DFT results

sphalerite (zinc sulfide), point defect Pd$_{\mathrm{Zn}}$; DD-RSH-CAM; Pd–S nearest-neighbour bond length for charge -2: 2.30 Å; off-centre displacement of the Pd atom at charge -2: 0.74 Å